Simulation summary

Formula, Symmetry, Functional, Average volume per atom [A^3/atom]
monoclinic magnesium beryllium sulfide MgBe₂S₃, "Cc, #9", r2SCAN, 17
monoclinic strontium samarium magnesium nitride Sr₂SmMgN₃, "C2/m, #12", r2SCAN, 20